{"compound": "BaCaCdBr6", "space_group": "P-31c", "method": "r2SCAN + spin-orbit coupling", "valence-band spin splitting Δ_v [meV]": 0.00, "linear spin-splitting coefficient for holes [eV Å]": 0.00, "spin-orbit-induced spin splitting in the conduction band [meV]": 0.00, "conduction-band spin-splitting constant α [eV Å]": 0.00}
{"compound": "ordered Rb₀.₅Na₁.₅AgSb", "space_group": "Pm, No. 6", "method": "r2SCAN + spin-orbit coupling", "valence-band spin splitting Δ_v [meV]": 6, "linear spin-splitting coefficient for holes [eV Å]": 0.27, "spin-orbit-induced spin splitting in the conduction band [meV]": 0.00, "conduction-band spin-splitting constant α [eV Å]": 0.10}
{"compound": "K2NiF4-type Ca₂GeO₄", "method": "r2SCAN + spin-orbit coupling", "valence-band spin splitting Δ_v [meV]": 0.00, "linear spin-splitting coefficient for holes [eV Å]": 0.00, "spin-orbit-induced spin splitting in the conduction band [meV]": 0.00, "conduction-band spin-splitting constant α [eV Å]": 0.00}
{"compound": "YScO2Se", "space_group": "P21/m", "method": "r2SCAN + spin-orbit coupling", "valence-band spin splitting Δ_v [meV]": 0.00, "linear spin-splitting coefficient for holes [eV Å]": 0.00, "spin-orbit-induced spin splitting in the conduction band [meV]": 0.00, "conduction-band spin-splitting constant α [eV Å]": 0.00}
{"compound": "Sr₂CuReO₆", "space_group": "C2/m, No. 12", "method": "r2SCAN + spin-orbit coupling", "valence-band spin splitting Δ_v [meV]": 0.00, "linear spin-splitting coefficient for holes [eV Å]": 0.00, "spin-orbit-induced spin splitting in the conduction band [meV]": 0.00, "conduction-band spin-splitting constant α [eV Å]": 0.00}
{"compound": "K₃NbO₃S", "space_group": "P2₁/m, No. 11", "method": "r2SCAN + spin-orbit coupling", "valence-band spin splitting Δ_v [meV]": 0.00, "linear spin-splitting coefficient for holes [eV Å]": 0.00, "spin-orbit-induced spin splitting in the conduction band [meV]": 0.00, "conduction-band spin-splitting constant α [eV Å]": 0.00}
{"compound": "BaTeS₂", "space_group": "Imm2, No. 44", "method": "r2SCAN + spin-orbit coupling", "valence-band spin splitting Δ_v [meV]": 12, "linear spin-splitting coefficient for holes [eV Å]": 0.34, "spin-orbit-induced spin splitting in the conduction band [meV]": 160}
{"compound": "ordered Cs₂RbSb₀.₅As₀.₅", "space_group": "P6̄m2, No. 187", "method": "r2SCAN + spin-orbit coupling", "valence-band spin splitting Δ_v [meV]": 0.00, "spin-orbit-induced spin splitting in the conduction band [meV]": 0.00}